Simulation summary

Calculations on the reaction O-[C5H10F3Si]* + Ru(EtCp)2 → O-Ru(EtCp)* + [C5H10F3Si]EtCp (Ru(EtCp)2 = bis(ethylcyclopentadienyl)ruthenium) at a full inhibitor layer of (dimethylamino)dimethyl(3,3,3-trifluoropropyl)silane (bound by SiMe2(C2H4CF3)(NMe2) + H* → SiC5H10F3* + C2H7N; 0.7 per nm²) on methylated a-SiO2 (SiOCH model) with 2.8 Si-CH3 and 1.4 OH per nm² (supercell area of 1.45 nm²) with r2SCAN+rVV10 (remark: not checked against measurements; a higher saddle may lie on the way; from a constrained structure, not a true saddle; one patch of a glass that a learned potential made; the slab may have a lower form) yield a transition-state energy referenced to the reactants at infinite separation of 2.71 eV and an E_TS − E_IS, with the adsorbed state as initial state (IS) of 3.42 eV. Calculations on the reaction N-H* + PCl3 → N-PCl2* + HCl on amorphous Si3N4 with 4.3 NH2 and 4.3 NH per nm² (1.16 nm² cell) with r2SCAN+rVV10 (remark: this method missed its lab check on barriers; its edge-sharing tetrahedra may be unusually reactive; one patch of a glass that a learned potential made; the slab has a lower form) yield a transition-state energy referenced to the reactants at infinite separation of -0.42 eV. With rev-vdW-DF2//r2SCAN+rVV10, we obtain for the reaction Ru(EtCp)2 → C14H17Ru* + H* (by C-H scission; Ru(EtCp)2 = bis(ethylcyclopentadienyl)ruthenium) at a full inhibitor layer of iodoethane (bound by EtI → C2H4* + I* + ½ H2; 2.5 per nm²) on bare Ru(0001) (1.57 nm² cell) (remark: not checked against measurements; the inhibitors move aside, over an unknown barrier) a transition-state energy referenced to the reactants at infinite separation of 0.60 eV, an E_TS − E_IS, with the adsorbed state as initial state (IS) of 1.40 eV, a transition-state energy difference between the inhibited and uninhibited surfaces (inhibited − uninhibited, each at its best site) of 2.43 eV and an energy change of reaction from isolated reactants to adsorbed products of 0.16 eV.